compound & system & method & remark & result \\
\hline
α-cristobalite SiO$_2$(101) with a single-silanol density of 4.9 nm⁻² & band of the antisymmetric deformation of CH3 bonded to C (4 modes per cell) at the reacting site after the step O-HfCl3* + iPrOH → O-HfCl2(OiPr)* + HCl (earlier: HfCl4 binds at O-H and loses Cl as HCl), supercell cross-section 1.6 nm² & PBEsol & such values missed their lab check in r2SCAN+rVV10; another conformer than in r2SCAN+rVV10; the product may have lower forms & intensity-weighted band center in the harmonic approximation 1414 cm^-1 \\
bare Ru(0001) & band of the in-plane vibration of H bonded to three Ru (the lower in wavenumber of 2 such; one mode per cell) at the reacting site after the step OMe* → H2C=O* + H* (earlier: OMe is adsorbed alone), 1.0 nm² cell & PBEsol & such values missed their lab check in r2SCAN+rVV10; the product may have lower forms & harm. freq. 784 cm^-1 \\
amorphous HfO2 with 6.7 OH per nm² & band of the O-H stretch of OH bonded to two Hf (the lower in wavenumber of 2 such; one mode per cell) at the reacting site before the step O-H* + O-HfCl3* → (O)2HfCl2* + HCl (earlier: HfCl4 binds at O-H and loses Cl as HCl), 1.2 nm² cell & rev-vdW-DF2 & such values missed their lab check in r2SCAN+rVV10; one small patch, and a learned potential made the glass & harm. freq. 3626 cm^-1 \\
(0001)-oriented β-Si$_3$N$_4$ with 6.0 NH$_2$ and 6.0 NH surface species per nm² & band of the wag of NH2 bonded to Hf and Si (one mode per cell) at the reacting site after the step N-Hf(NH2)(NMe2)2* + NH3 → N-Hf(NH2)2(NMe2)* + HNMe2 (earlier: Hf(NMe2)4 binds at N-H and loses NMe2 as HNMe2, then NH3 replaces the grafted group's NMe2 with NH2, releasing HNMe2), supercell cross-section 1.5 nm² & r2SCAN+rVV10 & such values missed their lab check in r2SCAN+rVV10; the product may have lower forms & harm. freq. 810 cm^-1 \\
amorphous InGaZnO$_4$ with 6.9 OH/nm² & band of the antisymmetric Si-Cl stretch of Cl bonded to Si (3 modes per cell) at the reacting site before the step O-H* + O-Si(SiCl3)Cl2* → (O)2Si(SiCl3)Cl* + HCl (earlier: Si2Cl6 binds at O-H and loses Cl as HCl; SiCl3 = trichlorosilyl), supercell cross-section 1.2 nm² & r2SCAN+rVV10 & such values missed their lab check in r2SCAN+rVV10; one small patch, and a learned potential made the glass & intensity-weighted band center in the harmonic approximation 568 cm^-1; harmonic frequency with H replaced by D 566 cm^-1 \\